* Zn7S4Se3 in R3m, biaxially strained by -1.2% in the (0001) plane: optB88-vdW strain-induced change in total energy 2.196 meV atom⁻¹, mean in-plane stress σ∥ (positive = tensile) -1.467 GPa
* CsPt2Se3 in R-3m, biaxially strained by +0.5% in the (0001) plane: DFT (PBE) calculated energy gap 1.00 eV
* GaSn3 in Fm-3m, at p = 1.5 GPa: DFT (PBEsol) atomic volume 24.0 Å³ per atom
* SnGeC14 in Amm2: DFT (PBE) electron effective mass m* 0.52 m_0
* MgCu2O4 in R3m: DFT (PBE) magnetization M 0.13 Bohr magnetons per atom
* InHfN2F in P-6m2: MS2 calculated energy gap 0.58 eV
* Ta2Nb2CN3 in P3m1, biaxially strained by +1.5% in the (0001) plane: DFT (PBE) N(E) within ~0.2 eV of EF 0.274 states/eV per atom, strain-induced change in total energy 10.07 meV atom⁻¹, mean in-plane stress σ∥ (positive = tensile) 9.952 GPa
* In4Ga3P6As in R3m: DFT (PBEsol) heat of formation -0.24 eV per atom
* AgBiAsI in Pm, at p = 1.5 GPa: DFT (PBEsol) calculated energy gap 0.00 eV
* ScGaN2 in P4/mmm: r2SCAN meta-GGA heat of formation -1.09 eV per atom
* NaTaO3 in R3c: DFT (PBEsol) density 7.058 g/cm³, length of lattice vector a 5.492 Å, unit-cell parameter c 13.61 Å, avg. NN distance at the Ta site (6 neighbors) 1.981 Å; vs observed: NaTaO3 (Pnma): density = 7.127 g/cm³ (single crystal)
* SrPb in Cmcm: DFT (PBE) N(E) within ~0.2 eV of EF 0.451 states/eV per atom, polarization-averaged intraband plasma energy 2.914 eV, direction-averaged resistivity scaling figure of merit (ρ0λ) 34.12 10⁻¹⁶ Ω m²